Crystal  Symmetry  Case  Theory  Remark  Result
GeNiPtSi  -  (010)-oriented film, about 12 Å thick, with Ru for the outermost Pt  WC  -  Fermi-level density of states 0.488 states/eV per atom
alpha-MoSi2  I4/mmm  -  LDA  -  Fermi-level density of states 0.084 states/eV per atom
YCl  R-3m  sheet, 3 layers  PBE+D3(BJ)  -  Fermi-level density of states 2.074 states/eV per atom
CoSi  -  (001)-oriented film, about 9 Å thick, with Ru for the outermost Co  PBE  -  Fermi-level density of states 0.574 states/eV per atom
(010) HgPb$_{2}$Sn surface  #8  3.4 Å film  PBEsol  doubtful  Fermi-level density of states 0.396 states/eV per atom
GaSTeTl  #160  nanosheet, 4 layers  PBE+D3(BJ)  -  Fermi-level density of states 0.239 states/eV per atom
Ge$_{2}$PbSi  #156  -  PBEsol  -  Fermi-level density of states 0.148 states/eV per atom; Fermi velocity averaged over the Fermi surface 3.883 10⁵ m/s
CuO$_{2}$Sn  #8  nanosheet, 1 layer  r2SCAN+rVV10  -  Fermi-level density of states 0.266 states/eV per atom